Simulation summary

With r2SCAN+rVV10, we obtain for monoclinic CsRbAuSb (space group #11) an electrons per atom (filled shells, Sb 5s) of 1.7, a band centre from the valence band top (filled shells, Sb 5s) of -8.48 eV, an electrons per atom (filled shells, Sb 5p) of 4.4 and a band centre from the valence band top (filled shells, Sb 5p) of -1.42 eV. With DFT (r2SCAN), we obtain for orthorhombic CeP2O7 (space group #19) a volume of 16.5 Å³ per atom.